Computed values

When Au/Re(0001) (single adatom) is calculated with transition-state theory on PBEsol with r²SCAN+rVV10's prefactor (remark: the same calculation in r2SCAN+rVV10 missed its lab check on barriers), the rate constant k_hop(25 °C) per path, easiest direction is 1.5e+08 s⁻¹, the rate constant k_hop(100 °C) per path, easiest direction is 9.7e+08 s⁻¹, the rate constant k_hop(250 °C) per path, easiest direction is 7.8e+09 s⁻¹ and the rate constant k_hop(400 °C) per path, easiest direction is 2.5e+10 s⁻¹.